First-principles data

When Sn replacing P (SnP) in zinc-blende BP is calculated with DD-RSH-CAM (remark: this charge state isn't settled), the nearest-neighbour Sn–B distance, charge state +1 is 2.13 Å and the distance of the Sn atom from the lattice site, charge +1 is 0.05 Å.